Computed values

Within PBEsol, a sheet of ZrTiSn2S8 (+3% biaxial strain in its plane) is found to have a mean nearest-neighbor separation of 2.475 angstrom, a height difference Δz between the highest and lowest atoms of 2.834 angstrom, a shortest bond length from Ti to its first coordination sphere of 2.372 angstrom and a distance from Ti to its farthest first-shell neighbor of 2.607 angstrom.